Calculated properties

When YRhB4 (space group Pbam) (r2SCAN structure, axes c < a < b) is calculated with HSE06, the ballistic conductance per area (across the (001) plane) is 0.200 ×10¹⁵ S/m², the ballistic conductance per area (across the (100) plane) is 0.286 ×10¹⁵ S/m², the ballistic conductance per area (across the (010) plane) is 0.301 ×10¹⁵ S/m², the ballistic conductance per area (across the (110) plane) is 0.298 ×10¹⁵ S/m², the ballistic conductance per area (across the (101) plane) is 0.228 ×10¹⁵ S/m² and the ballistic conductance per area (across the (011) plane) is 0.213 ×10¹⁵ S/m².
We ran PBE0-D3(BJ)//ωB97X-D3(BJ) on Cl⁻ formation from gaseous ZrCl(NH2) by electron-induced ion-pair dissociation, leaving Zr(NH2)⁺ (remark: not checked against measurements; a ground state's spin is unsure) and found that its thermochemical threshold energy at 0 K is 7.71 eV.
When interstitial N at the Σ3 (112)[1-10] symmetric tilt grain boundary in CsCl-type RuAl (2.29 solute atoms per nm²) is calculated with PBEsol + Landauer transport (remark: the same calculation in r2SCAN missed its lab check on pure metals' clean boundaries), the specific resistance added to the clean boundary's is 0.281 fΩ m², the specific resistance is 0.902 fΩ m², the mean electron reflection probability is 55.2 % and the Landauer conductance per area is 0.6119 ×10¹⁵ S/m².
We ran r2SCAN ΔSCF on r2SCAN+rVV10 geometries on an F atom (bonded to Mo, and to Si of the surface) of intact adsorbed MoF6 on clean (001)-oriented C54 TiSi2 surface (θ = 0.64 nm⁻²) (remark: not checked against measurements; the thin slab distorts; the surface is metastable, as it has a lower form; partly dissociated, with a bond stretched by over 18%; at best metastable, as a reacted form is lower; a bond of the surface opens) and found that its core-level F 1s binding-energy shift (relative to F bonded to Mo in gaseous MoF6, after adding the adsorbate-free surface's work function) is -4.29 eV, its initial-state part of the F 1s shift (relative to F bonded to Mo in gaseous MoF6, after adding the adsorbate-free surface's work function) is -1.99 eV and its final-state (screening) part of the F 1s shift (relative to F bonded to Mo in gaseous MoF6, after adding the adsorbate-free surface's work function) is -2.30 eV.
We ran r2SCAN ΔSCF on r2SCAN+rVV10 geometries on a C atom (in C5H4N; bonded to H, N and C) of reacted pyridine (split into C5H4N (on Ir and O) and H (on Ir)) on Ir(111) slab with a p(2×2) array of O adatoms in threefold fcc positions (¼ monolayer) (θ = 0.98 nm⁻²) (remark: its lab check passed, but had no case like this; other products may be lower) and found that its core-level C 1s binding energy (from the Fermi level, calibrated to one measured line) is 284.64 eV.
We ran rev-vdW-DF2 on the reaction Ir(CH2CHCH2)* → Ir(CH2CHCH)* + H* on Al/Ir-terminated IrAl(110) (remark: this method missed its lab check) and found that its activation barrier from the adsorbed reactant is 0.74 eV.
We ran rev-vdW-DF2 on the surface reaction TiCl3(a) → TiCl2(a) + Cl(a) on the Si termination of TiSi(210) (unit cell axes b < c < a) (remark: this method puts whole depositions too far uphill) and found that its reaction energy (each species adsorbed separately) is 0.43 eV.
When the reactant complex of the gas-phase protolysis MoOCl4 + CH3CH(CH3)OH → MoO(CH3CH(CH3)O)Cl3 + HCl (singlet state) is calculated with ωB97M-V//ωB97X-D3(BJ) (remark: not checked against measurements), the enthalpy at 298 K relative to the separated reactants is -74.8 kJ/mol.
When the isolated neutral Kr–Rh diatomic system (vs. Ecm, classical scattering on the repulsive part of V(r), lowest state found) is calculated with scalar-relativistic PBE0 (remark: not checked against measurements), the momentum-transfer cross section (at 100 eV) is 4.63 Å², the momentum-transfer cross section (at 300 eV) is 2.99 Å², the momentum-transfer cross section (at 1000 eV) is 1.67 Å² and the momentum-transfer cross section (at 3000 eV) is 0.868 Å².
When the isolated neutral Se–Ta diatomic system (lowest electronic state found, head-on collision, vs. center-of-mass energy) is calculated with scalar-relativistic r2SCAN (remark: not checked against measurements), the distance of closest approach (at 1000 eV) is 0.671 Å and the distance of closest approach (at 3000 eV) is 0.4964 Å.
When oxygen vacancy in amorphous Ga–Zn–O (Ga:Zn = 1:5) (number of atoms: 150, sample index: 3) is calculated with r2SCAN (remark: a learned potential made the glass; not checked against measurements), the long-range migration barrier from the deepest site (charge +2) is 1.61 eV.
When randomly placed interstitial H atoms in Ru (space group P63/mmc) (6.2 per 100 lattice sites) is calculated with LDA on PBEsol geometries, the density of states at the Fermi level is 0.85 states/(eV atom).
We ran PBEsol ΔSCF on r2SCAN geometries on a tantalum substitutional on tungsten in 2H-tungsten(IV) selenide (2H polytype, at the measured lattice, charge -1, atom: Se with 2 W at 2.53 Å and 1 Ta at 2.56 Å, 2.6 Å from the defect) (remark: such values missed their lab check, which had only other elements) and found that its core-level Se 3d binding-energy shift (relative to the perfect crystal) is -0.58 eV.
We ran DD-PBE0 on interstitial O in amorphous In-Ga oxide (In:Ga = 2:1) (at a site where it rests at charge 0 as a peroxide ion, with O bonded to Ga at 1.88 Å, In at 2.39 Å, and O bonded to Ga at 1.90 Å, In at 2.23 Å, Fermi level at the conduction band minimum, against ½O2) (remark: a learned potential made the glass; not checked against measurements, and a related check on crystals missed; a single hole may be bound too weakly; one site in one model; a lower form of another sort isn't counted) and found that its formation energy (charge -1) is 0.38 eV.
When cleavage through a sheet of Ga on Co sites in the (0001) plane of Co (space group P63/mmc) (4.78 Ga per nm² or 1 per 4 primitive cells of the plane, neutral cell, cut between atomic planes 1.98 Å apart) is calculated with PBEsol, the rigid separation energy (at a rigid opening of 0.25 Å) is 0.387 J/m², the rigid separation energy (at a rigid opening of 0.45 Å) is 0.985 J/m², the rigid separation energy (at a rigid opening of 0.52 Å) is 1.212 J/m², the rigid separation energy (at a rigid opening of 0.65 Å) is 1.633 J/m², the rigid separation energy (at a rigid opening of 0.9 Å) is 2.375 J/m² and the rigid separation energy (at a rigid opening of 1.4 Å) is 3.436 J/m².
When the recoil ejection of O from the surface of α-cristobalite SiO2(101) surface with 4.9 F atoms per nm² (kick 50° from the outward normal at a random open azimuth to the O atom, which has 2 O-Si bonds to the surface and lies 1.42 Å below the highest atom, 1.63 nm² cell at 0 K) is calculated with r2SCAN molecular dynamics (remark: not checked against measurements; it probably has to squeeze past another atom), the threshold recoil energy is 13.7 eV and the ratio of the threshold recoil energy to the frozen-atom removal energy is 1.44.
When the ScO + F⁺ + 2e⁻ channel in the electron ionization of gas-phase ScOF is calculated with B2GP-PLYP-D3(BJ)//ωB97X-D3(BJ) (remark: not checked against measurements), the thermochemical threshold energy at 0 K is 23.33 eV.
When interstitial Mg in zinc-blende InP (space group F-43m) (in the lowest form on its migration path) is calculated with r2SCAN (remark: this method missed its lab check), the relaxation volume (charge +2, Fermi level at the valence band top) is 19.5 Å³ and the relaxation volume (charge +2, Fermi level at the conduction band bottom) is 46.8 Å³.
When an unsupported (101) slab of rutile TiO2 (space group P42/mnm) containing 7 cation layers (clean slab) is calculated with r2SCAN+rVV10 (remark: this method missed its lab check), the change from the bulk in the spacing between cation layers 1 and 2 (counted from the surface, mean of both faces) is -5.1 %, the change from the bulk in the spacing between cation layers 2 and 3 (counted from the surface, mean of both faces) is 2.8 % and the change from the bulk in the spacing between cation layers 3 and 4 (counted from the surface, mean of both faces) is -0.9 %.
We ran G0W0 from r2SCAN + r2SCAN relaxation energies on Ir on Y's site in cubic Y2O3 (space group Ia-3) (on the 8a site with 6 O neighbours at a mean 2.28 Å) (remark: spin-orbit coupling matters here, and is left out; less sure for a partly filled d or f shell; the host's gap may be too narrow; not converged with the cell's size; not checked against measurements) and found that its transition level above valence band (+1/0) is 2.83 eV.
We ran HSE06 on an O vacancy near the interface of SiO2 on the polar faces of 4H-SiC (model 3) (amorphous SiO2 on 4H-SiC(000-1) (C face), interface no. 2, 1.7 Å from the interface into the SiO2, site with 2 Si nearest neighbours) (remark: one site in one model) and found that its net spin moment (charge state 0) is 0.00 μB and its shortest distance across the vacancy, Si-Si (charge state 0) is 2.50 Å.
When a nitrogen substitutional on oxygen in monoclinic hafnium(IV) oxide (lowest-energy structure taken separately for each charge) is calculated with HSE06 (remark: an unsure charge correction; not checked against measurements), the relaxation volume (charge +4, Fermi level at the valence band top) is 8.8 Å³ and the relaxation volume (charge +4, Fermi level at the conduction band bottom) is 9.0 Å³.
When ZrB2 (zirconium boride) (space group P6/mmm) (structure type AlB2, shear plane (0001), shear direction [1-100], other σij = 0) is calculated with r2SCAN, the strain normal to the plane (at 1.4% shear strain) is 0.0 %, the strain normal to the plane (at 3.5% shear strain) is 0.2 %, the strain normal to the plane (at 7% shear strain) is 0.7 %, the strain normal to the plane (at 10.5% shear strain) is 1.4 %, the strain normal to the plane (at 14% shear strain) is 2.6 % and the strain normal to the plane (at 17.5% shear strain) is 3.9 %.
We ran r2SCAN on 4H-SiC (P63mc) with B on 0.781% of the Si sites (3.8×10²⁰ cm⁻³) (periodic array of neutral dopants, site beside 4 C (hexagonal), at the undoped r2SCAN lattice, site symmetry 3m) (remark: the same calculation in HSE06 missed its lab check; another form is close in energy, and other methods may prefer it) and found that its change from spin-orbit coupling in the optical effective mass (undoped host with as many holes in rigid bands) is 1 %.